Relaxed structures from a DFT study of Ge at the coincidence interface of Mo(110) with Si-terminated 3C-SiC(111)

They can include metastable forms and reference structures, such as a clean host or a free molecule. Learned potentials proposed many of the starting structures, and made any amorphous part.

A slab (C40GeMo69Si40, net moment 9.8 μB), relaxed in r2SCAN with the first 32 atoms held:
150
Lattice="-2.7286 7.7175 0 -10.9142 0 0 0 0 34.14" pbc="T T F"
Si -5.492 0.038 13.994
Si -0.035 0.038 13.994
Si -10.912 3.148 14.042
Si -5.455 3.148 14.042
Si -8.202 4.701 14.045
Si -2.745 4.701 14.045
Si -10.917 6.227 13.978
Si -5.46 6.227 13.978
Si -8.182 1.572 14.055
Si -2.725 1.572 14.055
C -7.278 0.025 14.513
C -1.821 0.025 14.513
C -10.006 4.699 14.537
C -4.549 4.699 14.537
C -12.711 6.24 14.628
C -7.254 6.24 14.628
C -7.26 3.145 14.731
C -1.803 3.145 14.731
C -10.028 1.592 14.758
C -4.571 1.592 14.758
Mo -12.339 5.031 16.548
Mo -6.882 5.031 16.548
Mo -11.343 2.441 16.65
Mo -8.581 2.448 16.601
Mo -5.886 2.441 16.65
Mo -3.124 2.448 16.601
Mo -13.046 7.61 16.584
Mo -10.358 7.602 16.65
Mo -7.589 7.61 16.584
Mo -4.901 7.602 16.65
Mo -9.587 5.02 16.657
Mo -4.13 5.02 16.657
Si -5.509 0.048 6.498
Si -0.052 0.049 6.498
Si -8.241 1.59 6.499
Si -2.784 1.59 6.499
Si -10.969 3.135 6.499
Si -5.512 3.135 6.498
Si -8.239 4.677 6.498
Si -2.781 4.678 6.498
Si -10.966 6.221 6.497
Si -5.509 6.221 6.497
C -7.32 0.047 7.096
C -1.863 0.047 7.096
C -10.052 1.593 7.099
C -4.595 1.593 7.099
C -7.324 3.133 7.098
C -1.866 3.133 7.098
C -10.049 4.678 7.096
C -4.592 4.678 7.096
C -12.776 6.222 7.095
C -7.319 6.222 7.095
Si -7.312 0.047 8.998
Si -1.855 0.047 8.998
Si -10.045 1.594 9.001
Si -4.588 1.594 9.001
Si -7.317 3.133 8.999
Si -1.86 3.133 8.999
Si -10.041 4.678 8.998
Si -4.584 4.678 8.998
Si -12.767 6.221 8.997
Si -7.31 6.221 8.997
C -9.122 0.054 9.605
C -3.665 0.053 9.605
C -6.402 1.59 9.618
C -0.944 1.59 9.618
C -9.128 3.137 9.62
C -3.671 3.137 9.62
C -11.853 4.672 9.606
C -6.395 4.672 9.606
C -9.118 6.221 9.61
C -3.661 6.221 9.61
Si -9.112 0.05 11.498
Si -3.655 0.05 11.498
Si -6.395 1.593 11.516
Si -0.938 1.593 11.516
Si -9.121 3.14 11.52
Si -3.664 3.14 11.52
Si -11.844 4.675 11.501
Si -6.387 4.675 11.501
Si -9.115 6.217 11.507
Si -3.658 6.217 11.507
C -10.914 0.052 12.11
C -5.456 0.053 12.11
C -8.213 1.604 12.143
C -2.756 1.604 12.143
C -10.937 3.124 12.138
C -5.48 3.124 12.138
C -8.185 4.675 12.131
C -2.728 4.674 12.131
C -10.934 6.219 12.081
C -5.477 6.219 12.081
Mo -9.495 1.162 18.837
Mo -6.761 1.18 18.796
Mo -4.041 1.16 18.835
Mo -1.3 1.179 18.792
Mo -10.438 3.727 18.784
Mo -7.705 3.747 18.819
Mo -4.986 3.729 18.783
Mo -2.248 3.746 18.822
Mo -11.347 6.298 18.824
Mo -8.591 6.314 18.835
Mo -5.89 6.301 18.829
Mo -3.132 6.316 18.835
Mo -11.337 2.454 21.043
Mo -8.602 2.452 21.035
Mo -5.872 2.454 21.038
Mo -3.144 2.453 21.016
Mo -12.225 5.023 21.037
Mo -9.511 5.034 21.049
Mo -6.784 5.027 21.031
Mo -13.146 7.596 21.027
Mo -7.7 7.604 21.045
Mo -4.046 5.027 21.056
Mo -10.416 7.588 21.062
Mo -4.964 7.591 21.059
Mo -1.322 1.167 23.247
Mo -4.96 3.742 23.243
Mo -9.507 1.168 23.273
Mo -6.788 1.153 23.274
Mo -4.065 1.154 23.265
Mo -7.687 3.74 23.283
Mo -2.222 3.744 23.279
Mo -10.413 3.755 23.279
Mo -11.328 6.316 23.283
Mo -8.601 6.304 23.286
Mo -5.876 6.315 23.252
Mo -3.139 6.313 23.27
Mo -5.856 2.443 25.493
Mo -11.308 2.451 25.49
Mo -8.596 2.457 25.483
Mo -3.13 2.478 25.463
Mo -9.524 5.034 25.531
Mo -6.791 5.036 25.501
Mo -4.058 5.032 25.47
Mo -13.121 7.591 25.509
Mo -10.405 7.594 25.523
Mo -7.697 7.576 25.503
Mo -4.982 7.613 25.5
Mo -12.237 5.03 25.558
Mo -1.289 1.112 27.601
Mo -9.563 1.245 27.601
Mo -6.761 1.352 27.561
Mo -10.397 3.585 27.581
Mo -7.63 3.686 27.586
Mo -2.343 3.652 27.573
Mo -4.981 3.77 27.61
Mo -5.698 6.296 27.623
Mo -3.246 6.314 27.627
Ge -3.999 1.178 27.74

A slab (C40GeMo69Si40, net moment 9.8 μB), relaxed in r2SCAN with the first 32 atoms held:
150
Lattice="-2.7286 7.7175 0 -10.9142 0 0 0 0 34.14" pbc="T T F"
Si -5.492 0.038 13.994
Si -0.035 0.038 13.994
Si -10.912 3.148 14.042
Si -5.455 3.148 14.042
Si -8.202 4.701 14.045
Si -2.745 4.701 14.045
Si -10.917 6.227 13.978
Si -5.46 6.227 13.978
Si -8.182 1.572 14.055
Si -2.725 1.572 14.055
C -7.278 0.025 14.513
C -1.821 0.025 14.513
C -10.006 4.699 14.537
C -4.549 4.699 14.537
C -12.711 6.24 14.628
C -7.254 6.24 14.628
C -7.26 3.145 14.731
C -1.803 3.145 14.731
C -10.028 1.592 14.758
C -4.571 1.592 14.758
Mo -12.339 5.031 16.548
Mo -6.882 5.031 16.548
Mo -11.343 2.441 16.65
Mo -8.581 2.448 16.601
Mo -5.886 2.441 16.65
Mo -3.124 2.448 16.601
Mo -13.046 7.61 16.584
Mo -10.358 7.602 16.65
Mo -7.589 7.61 16.584
Mo -4.901 7.602 16.65
Mo -9.587 5.02 16.657
Mo -4.13 5.02 16.657
Si -5.509 0.048 6.498
Si -0.052 0.048 6.498
Si -8.241 1.59 6.499
Si -2.784 1.59 6.499
Si -10.969 3.135 6.498
Si -5.512 3.135 6.498
Si -8.239 4.677 6.498
Si -2.781 4.677 6.498
Si -10.966 6.221 6.497
Si -5.508 6.221 6.496
C -7.32 0.047 7.096
C -1.863 0.047 7.096
C -10.052 1.593 7.099
C -4.595 1.593 7.099
C -7.324 3.133 7.098
C -1.866 3.133 7.098
C -10.049 4.678 7.096
C -4.592 4.678 7.096
C -12.776 6.222 7.095
C -7.319 6.222 7.095
Si -7.312 0.047 8.998
Si -1.855 0.047 8.998
Si -10.045 1.594 9.001
Si -4.588 1.594 9.001
Si -7.317 3.133 8.999
Si -1.86 3.133 8.999
Si -10.041 4.678 8.998
Si -4.584 4.678 8.998
Si -12.767 6.221 8.997
Si -7.31 6.221 8.997
C -9.122 0.053 9.605
C -3.665 0.053 9.605
C -6.402 1.59 9.618
C -0.944 1.59 9.618
C -9.128 3.137 9.62
C -3.671 3.137 9.62
C -11.853 4.672 9.606
C -6.396 4.672 9.606
C -9.118 6.221 9.61
C -3.661 6.221 9.61
Si -3.655 0.05 11.498
Si -9.112 0.05 11.498
Si -6.395 1.593 11.516
Si -0.938 1.593 11.516
Si -9.121 3.14 11.52
Si -3.664 3.14 11.52
Si -11.844 4.675 11.501
Si -6.387 4.675 11.501
Si -9.115 6.217 11.507
Si -3.658 6.217 11.507
C -10.914 0.053 12.11
C -5.456 0.052 12.11
C -8.213 1.604 12.143
C -2.756 1.604 12.143
C -10.937 3.124 12.138
C -5.48 3.124 12.138
C -8.185 4.675 12.131
C -2.728 4.674 12.131
C -10.934 6.219 12.081
C -5.477 6.219 12.081
Mo -9.499 1.158 18.834
Mo -6.763 1.176 18.794
Mo -4.042 1.158 18.834
Mo -1.303 1.175 18.794
Mo -10.442 3.721 18.785
Mo -7.707 3.745 18.823
Mo -4.989 3.724 18.782
Mo -2.249 3.742 18.821
Mo -11.35 6.294 18.822
Mo -8.592 6.31 18.84
Mo -5.895 6.3 18.822
Mo -3.135 6.308 18.841
Mo -11.337 2.446 21.039
Mo -8.605 2.446 21.035
Mo -5.872 2.45 21.042
Mo -3.15 2.449 21.017
Mo -12.232 5.011 21.043
Mo -6.779 5.015 21.034
Mo -4.051 5.035 21.044
Mo -13.147 7.595 21.03
Mo -7.704 7.597 21.041
Mo -9.519 5.032 21.055
Mo -10.423 7.585 21.063
Mo -4.971 7.588 21.062
Mo -6.8 1.137 23.267
Mo -4.071 1.149 23.283
Mo -9.522 1.159 23.273
Mo -1.327 1.164 23.254
Mo -10.416 3.737 23.288
Mo -7.695 3.738 23.264
Mo -4.962 3.73 23.255
Mo -2.232 3.742 23.276
Mo -11.344 6.314 23.28
Mo -8.601 6.299 23.274
Mo -5.887 6.314 23.266
Mo -3.142 6.3 23.264
Mo -5.867 2.492 25.435
Mo -8.567 2.442 25.5
Mo -3.13 2.435 25.518
Mo -11.327 2.453 25.504
Mo -12.252 5.025 25.546
Mo -9.526 5.026 25.499
Mo -4.07 5.02 25.494
Mo -6.818 5.055 25.498
Mo -13.137 7.589 25.523
Mo -10.419 7.562 25.49
Mo -4.956 7.585 25.492
Mo -7.736 7.61 25.566
Mo -7.696 3.803 27.54
Mo -3.985 1.157 27.561
Mo -9.538 1.266 27.572
Mo -10.408 3.616 27.564
Mo -5.043 3.707 27.603
Mo -2.289 3.689 27.582
Mo -5.769 6.265 27.637
Mo -3.27 6.296 27.63
Mo -1.305 1.135 27.651
Ge -6.758 1.262 27.652

A slab (C40GeMo69Si40, net moment 9.8 μB), relaxed in r2SCAN with the first 32 atoms held:
150
Lattice="-2.7286 7.7175 0 -10.9142 0 0 0 0 34.14" pbc="T T F"
Si -5.492 0.038 13.994
Si -0.035 0.038 13.994
Si -10.912 3.148 14.042
Si -5.455 3.148 14.042
Si -8.202 4.701 14.045
Si -2.745 4.701 14.045
Si -10.917 6.227 13.978
Si -5.46 6.227 13.978
Si -8.182 1.572 14.055
Si -2.725 1.572 14.055
C -7.278 0.025 14.513
C -1.821 0.025 14.513
C -10.006 4.699 14.537
C -4.549 4.699 14.537
C -12.711 6.24 14.628
C -7.254 6.24 14.628
C -7.26 3.145 14.731
C -1.803 3.145 14.731
C -10.028 1.592 14.758
C -4.571 1.592 14.758
Mo -12.339 5.031 16.548
Mo -6.882 5.031 16.548
Mo -11.343 2.441 16.65
Mo -8.581 2.448 16.601
Mo -5.886 2.441 16.65
Mo -3.124 2.448 16.601
Mo -13.046 7.61 16.584
Mo -10.358 7.602 16.65
Mo -7.589 7.61 16.584
Mo -4.901 7.602 16.65
Mo -9.587 5.02 16.657
Mo -4.13 5.02 16.657
Si -5.509 0.048 6.497
Si -0.052 0.048 6.497
Si -8.241 1.59 6.498
Si -2.784 1.59 6.498
Si -10.969 3.135 6.498
Si -5.512 3.135 6.498
Si -8.239 4.677 6.497
Si -2.781 4.677 6.497
Si -10.966 6.221 6.496
Si -5.508 6.221 6.496
C -7.32 0.047 7.095
C -1.863 0.047 7.095
C -10.052 1.593 7.099
C -4.595 1.593 7.098
C -7.324 3.133 7.097
C -1.866 3.133 7.097
C -10.049 4.678 7.096
C -4.592 4.678 7.096
C -12.776 6.221 7.094
C -7.319 6.221 7.094
Si -7.312 0.047 8.997
Si -1.855 0.047 8.997
Si -10.045 1.594 9.001
Si -4.588 1.594 9.001
Si -7.317 3.133 8.999
Si -1.86 3.133 8.999
Si -10.041 4.678 8.998
Si -4.584 4.678 8.998
Si -12.767 6.221 8.996
Si -7.31 6.221 8.996
C -9.122 0.053 9.604
C -3.665 0.053 9.604
C -6.401 1.59 9.618
C -0.944 1.59 9.618
C -9.128 3.137 9.619
C -3.671 3.137 9.619
C -11.853 4.672 9.605
C -6.395 4.672 9.605
C -9.118 6.221 9.61
C -3.661 6.221 9.61
Si -9.112 0.05 11.498
Si -3.654 0.05 11.497
Si -6.395 1.593 11.515
Si -0.938 1.593 11.515
Si -9.121 3.14 11.52
Si -3.664 3.139 11.52
Si -11.844 4.675 11.501
Si -6.387 4.675 11.5
Si -9.115 6.217 11.506
Si -3.658 6.217 11.506
C -10.913 0.052 12.11
C -5.456 0.052 12.11
C -8.213 1.604 12.142
C -2.756 1.604 12.142
C -10.937 3.124 12.138
C -5.48 3.124 12.138
C -8.185 4.675 12.13
C -2.728 4.674 12.13
C -10.934 6.219 12.081
C -5.477 6.219 12.081
Mo -9.496 1.161 18.829
Mo -6.759 1.179 18.796
Mo -4.042 1.16 18.837
Mo -1.301 1.177 18.793
Mo -10.442 3.727 18.786
Mo -7.703 3.745 18.825
Mo -4.984 3.73 18.779
Mo -2.248 3.743 18.819
Mo -11.343 6.298 18.823
Mo -8.591 6.312 18.836
Mo -5.892 6.299 18.826
Mo -3.127 6.314 18.838
Mo -11.326 2.449 21.045
Mo -5.872 2.447 21.04
Mo -8.606 2.454 21.03
Mo -3.147 2.452 21.013
Mo -12.227 5.014 21.042
Mo -6.79 5.026 21.043
Mo -13.148 7.592 21.024
Mo -7.696 7.598 21.039
Mo -9.509 5.035 21.055
Mo -4.054 5.024 21.051
Mo -10.42 7.586 21.054
Mo -4.966 7.59 21.057
Mo -6.777 1.165 23.25
Mo -1.333 1.168 23.244
Mo -9.494 1.161 23.279
Mo -4.054 1.16 23.274
Mo -10.409 3.747 23.284
Mo -7.678 3.74 23.262
Mo -4.954 3.745 23.253
Mo -2.217 3.75 23.279
Mo -11.331 6.313 23.261
Mo -8.611 6.319 23.307
Mo -5.877 6.315 23.255
Mo -3.14 6.308 23.253
Mo -11.323 2.445 25.488
Mo -8.579 2.439 25.45
Mo -5.883 2.446 25.47
Mo -3.124 2.463 25.512
Mo -9.493 4.947 25.52
Mo -6.781 5.039 25.519
Mo -4.067 5.021 25.474
Mo -13.171 7.596 25.465
Mo -7.69 7.601 25.537
Mo -4.962 7.591 25.476
Mo -12.214 5.052 25.557
Ge -10.435 7.468 25.585
Mo -9.546 1.192 27.539
Mo -1.296 1.113 27.63
Mo -3.978 1.198 27.57
Mo -6.766 1.337 27.555
Mo -10.366 3.542 27.57
Mo -7.558 3.651 27.65
Mo -2.278 3.718 27.564
Mo -5.002 3.772 27.648
Mo -5.763 6.274 27.642
Mo -3.265 6.321 27.617

A slab (C40GeMo70Si40, net moment 6.2 μB), relaxed in r2SCAN with the first 32 atoms held:
151
Lattice="-2.7286 7.7175 0 -10.9142 0 0 0 0 34.14" pbc="T T F"
Si -5.492 0.038 13.994
Si -0.035 0.038 13.994
Si -10.912 3.148 14.042
Si -5.455 3.148 14.042
Si -8.202 4.701 14.045
Si -2.745 4.701 14.045
Si -10.917 6.227 13.978
Si -5.46 6.227 13.978
Si -8.182 1.572 14.055
Si -2.725 1.572 14.055
C -7.278 0.025 14.513
C -1.821 0.025 14.513
C -10.006 4.699 14.537
C -4.549 4.699 14.537
C -12.711 6.24 14.628
C -7.254 6.24 14.628
C -7.26 3.145 14.731
C -1.803 3.145 14.731
C -10.028 1.592 14.758
C -4.571 1.592 14.758
Mo -12.339 5.031 16.548
Mo -6.882 5.031 16.548
Mo -11.343 2.441 16.65
Mo -8.581 2.448 16.601
Mo -5.886 2.441 16.65
Mo -3.124 2.448 16.601
Mo -13.046 7.61 16.584
Mo -10.358 7.602 16.65
Mo -7.589 7.61 16.584
Mo -4.901 7.602 16.65
Mo -9.587 5.02 16.657
Mo -4.13 5.02 16.657
Ge -7.322 0.047 4.714
Si -5.581 0.046 6.52
Si -0.058 0.05 6.478
Si -8.203 1.532 6.519
Si -2.787 1.587 6.482
Si -10.967 3.138 6.478
Si -5.507 3.141 6.479
Si -8.237 4.665 6.475
Si -2.776 4.68 6.479
Si -5.511 6.225 6.479
Si -10.93 6.278 6.517
C -1.865 0.048 7.088
C -10.035 1.59 7.067
C -4.61 1.582 7.068
C -7.321 3.116 7.071
C -1.866 3.13 7.085
C -10.049 4.691 7.068
C -4.589 4.683 7.085
C -12.76 6.23 7.065
C -7.335 6.225 7.063
C -7.321 0.046 7.286
Si -1.854 0.047 8.988
Si -10.04 1.592 8.988
Si -4.591 1.591 8.989
Si -7.316 3.129 8.988
Si -1.86 3.133 8.987
Si -10.041 4.682 8.986
Si -4.583 4.678 8.986
Si -12.762 6.224 8.985
Si -7.314 6.222 8.983
Si -7.312 0.046 9.107
C -9.136 0.054 9.629
C -3.666 0.053 9.594
C -6.395 1.602 9.643
C -0.941 1.59 9.605
C -9.128 3.138 9.605
C -3.672 3.134 9.606
C -11.851 4.673 9.594
C -6.397 4.672 9.589
C -9.111 6.208 9.634
C -3.658 6.221 9.598
Si -9.122 0.05 11.512
Si -3.655 0.05 11.492
Si -6.389 1.602 11.53
Si -0.937 1.593 11.509
Si -9.121 3.139 11.514
Si -3.663 3.139 11.513
Si -11.843 4.675 11.495
Si -6.386 4.675 11.493
Si -9.109 6.208 11.521
Si -3.657 6.216 11.501
C -10.92 0.052 12.113
C -5.455 0.052 12.112
C -8.214 1.605 12.143
C -2.755 1.604 12.136
C -10.936 3.124 12.132
C -5.475 3.13 12.14
C -8.181 4.668 12.133
C -2.727 4.674 12.124
C -10.934 6.218 12.082
C -5.477 6.219 12.074
Mo -9.496 1.161 18.832
Mo -6.761 1.179 18.795
Mo -4.041 1.16 18.834
Mo -1.302 1.177 18.792
Mo -10.441 3.725 18.786
Mo -7.706 3.746 18.82
Mo -4.986 3.727 18.782
Mo -2.249 3.746 18.821
Mo -11.346 6.299 18.823
Mo -8.592 6.313 18.836
Mo -5.892 6.3 18.826
Mo -3.131 6.313 18.839
Mo -11.333 2.452 21.037
Mo -8.603 2.451 21.035
Mo -5.871 2.452 21.037
Mo -3.146 2.451 21.014
Mo -12.229 5.017 21.045
Mo -6.782 5.023 21.029
Mo -13.148 7.594 21.025
Mo -7.702 7.601 21.042
Mo -9.512 5.036 21.052
Mo -4.052 5.029 21.051
Mo -10.422 7.586 21.06
Mo -4.967 7.593 21.059
Mo -1.327 1.168 23.25
Mo -9.513 1.167 23.275
Mo -6.785 1.15 23.275
Mo -4.064 1.157 23.276
Mo -7.693 3.737 23.273
Mo -4.963 3.734 23.254
Mo -2.228 3.747 23.274
Mo -10.419 3.753 23.279
Mo -11.331 6.32 23.285
Mo -8.603 6.3 23.287
Mo -5.882 6.313 23.254
Mo -3.138 6.307 23.256
Mo -5.89 2.447 25.494
Mo -11.315 2.459 25.494
Mo -8.602 2.452 25.471
Mo -3.145 2.452 25.511
Mo -12.245 5.036 25.541
Mo -9.523 5.03 25.523
Mo -6.796 5.03 25.504
Mo -4.063 5.028 25.478
Mo -13.138 7.591 25.504
Mo -10.411 7.592 25.523
Mo -7.69 7.585 25.54
Mo -4.956 7.593 25.479
Mo -1.292 1.123 27.63
Mo -9.6 1.229 27.611
Mo -4 1.187 27.568
Mo -6.817 1.298 27.571
Mo -10.392 3.606 27.568
Mo -7.603 3.675 27.612
Mo -2.291 3.719 27.568
Mo -5.001 3.781 27.629
Mo -5.764 6.291 27.633
Mo -3.256 6.333 27.633
